According to PBEsol + Landauer transport, S at the Σ17 (410)[001] symmetric tilt grain boundary in fcc Cu (substituting for Cu, 1.26 solute atoms per nm²) (remark: the same calculation in r2SCAN missed its lab check on pure metals' clean boundaries; may not be converged) has a ΔRA relative to the clean boundary of 0.15 fΩ m², a specific resistance of 0.278 fΩ m², a mean electron reflectance of 24.0 % and a Landauer G/A of 0.8650 ×10¹⁵ S/m².
At the LAK + Landauer transport level, C-decorated Σ5 (210)[001] symmetric tilt GB in face-centred cubic Rh (interstitial, 1.24 solute atoms/nm²) (remark: the same calculation in r2SCAN missed its lab check on pure metals' clean boundaries; may not be converged) shows a ΔRA relative to the clean boundary of 0.023 fΩ m², a specific resistance of 0.325 fΩ m², a mean electron reflectance of 43.6 % and a Landauer G/A of 1.339 ×10¹⁵ S/m².
At the PBEsol + Landauer transport level, Ti at the Σ5 (210)[001] symmetric tilt grain boundary in fcc Ir (substituting for Ir, 1.21 solute atoms per nm²) (remark: the same calculation in r2SCAN missed its lab check on pure metals' clean boundaries; may not be converged) shows a ΔRA relative to the clean boundary of 0.082 fΩ m², a specific resistance of 0.530 fΩ m², a mean electron reflectance of 52.3 % and a Landauer G/A of 0.9864 ×10¹⁵ S/m².
According to r2SCAN + Landauer transport, Cl at the Σ13 (431)[-111] symmetric tilt grain boundary in bcc Mo (interstitial, 3.95 solute atoms per nm²) (remark: this method missed its lab check on pure metals' clean boundaries; may not be converged) has a ΔRA relative to the clean boundary of 0.299 fΩ m², a specific resistance of 1.11 fΩ m², a mean electron reflectance of 56.8 % and a Landauer G/A of 0.5116 ×10¹⁵ S/m².
According to LAK + Landauer transport, C interstitial at the asymmetric 22° (10 -9 -1 7)/(5 -11 6 7) grain boundary in hcp Ru (position 9 in the MLIP stability order of 101 sites (most stable = 1), coverage of 0.84 solute atoms per nm²) (remark: the same calculation in r2SCAN missed its lab check on pure metals' clean boundaries; it moved off that site as it relaxed) has a ΔRA relative to the clean boundary of 0 fΩ m², a specific resistance of 0.664 fΩ m², an electron reflection coefficient R (mean), (10 -9 -1 7) side incidence of 50.8 %, an electron reflection coefficient R (mean), (5 -11 6 7) side incidence of 52.0 % and a Landauer G/A of 0.7741 ×10¹⁵ S/m².
At the LAK + Landauer transport level, interstitial B at the Σ9 (221)[1-10] symmetric tilt grain boundary in CsCl-type NiAl (1.35 solute atoms per nm²) (remark: the same calculation in r2SCAN missed its lab check on pure metals' clean boundaries; a lower structure may exist; may not be converged) shows a ΔRA relative to the clean boundary of 0.15 fΩ m², a specific resistance of 1.33 fΩ m², a mean electron reflectance of 58.5 % and a Landauer G/A of 0.4394 ×10¹⁵ S/m².
At the LAK + Landauer transport level, chlorine incorporated on the ruthenium sublattice at the Σ5 (210) symmetric tilt grain boundary about [001] in CsCl-type RuAl (with 0.84 solute atoms per square nanometre) (remark: the same calculation in r2SCAN missed its lab check on pure metals' clean boundaries; may not be converged) shows a ΔRA relative to the clean boundary of 0.28 fΩ m², a specific resistance of 2.23 fΩ m², a mean electron reflectance of 74.8 % and a Landauer G/A of 0.3351 ×10¹⁵ S/m².
At the r2SCAN + Landauer transport level, Al substituting for Co at the Σ5 (310)[001] symmetric tilt grain boundary in fluorite CoSi2 (with 1.12 solute atoms per square nanometre) (remark: this method missed its lab check on pure metals' clean boundaries; a lower structure may exist; may not be converged) shows a ΔRA relative to the clean boundary of 0.15 fΩ m², a specific resistance of 2.51 fΩ m², a mean electron reflectance of 66.6 % and a Landauer G/A of 0.2657 ×10¹⁵ S/m².
According to PBEsol + Landauer transport, Al substituting for Sc at the asymmetric 35.4° grain boundary (1 -4 1)/(-11 -4 5) (Σ27) in L12 Al3Sc (antisites at 1.88 at./nm² in the lowest-energy distribution found) (remark: the same calculation in r2SCAN missed its lab check on pure metals' clean boundaries; includes any change in the boundary's own structure) has a ΔRA relative to the clean boundary of -0.059 fΩ m².
According to r2SCAN + Landauer transport, Cu at the Σ5 (210)[001] symmetric tilt grain boundary in fcc Al (interstitial, 2.8 solute atoms per nm²) (remark: this method missed its lab check on pure metals' clean boundaries; may not be converged) has a ΔRA relative to the clean boundary of -0.024 fΩ m², a specific resistance of 0.413 fΩ m², a mean electron reflectance of 36.8 % and a Landauer G/A of 0.8922 ×10¹⁵ S/m².
At the PBEsol + Landauer transport level, Mo substituting for Si at the asymmetric 60° grain boundary (-9 3 4)/(-5 -1 20) in C11b MoSi2 (antisites at 1.66 at./nm² in the lowest-energy distribution found) (remark: the same calculation in r2SCAN missed its lab check on pure metals' clean boundaries; includes any change in the boundary's own structure; a lower structure may exist; sensitive to the cell, as the crystal has few channels) shows a ΔRA relative to the clean boundary of -2.2 fΩ m².
According to r2SCAN + Landauer transport, interstitial B at the (101) twin boundary in C54 TiSi2 (2.49 solute atoms per nm², with a the shortest axis and c the longest) (remark: this method missed its lab check on pure metals' clean boundaries; the solute hardly binds there; the solute's site lies off the boundary plane; may not be converged) has a ΔRA relative to the clean boundary of 0.651 fΩ m², a specific resistance of 1.63 fΩ m², a mean electron reflectance of 51.2 % and a Landauer G/A of 0.3138 ×10¹⁵ S/m².
According to r2SCAN + Landauer transport, substitutional Mn on Cu sites at the θ-CuAl2 (101)[010] symmetric tilt boundary (with 4.34 solute atoms per square nanometre) (remark: this method missed its lab check on pure metals' clean boundaries; a lower structure of the clean boundary exists; the solute hardly binds there; the solute's site lies off the boundary plane; the functionals differ widely on the added resistance; what a magnetic solute adds depends strongly on the functional; the functionals differ on the solute's moment; may not be converged) has a ΔRA relative to the clean boundary of 0.298 fΩ m², a specific resistance of 0.966 fΩ m², a mean electron reflectance of 48.6 % and a Landauer G/A of 0.5025 ×10¹⁵ S/m².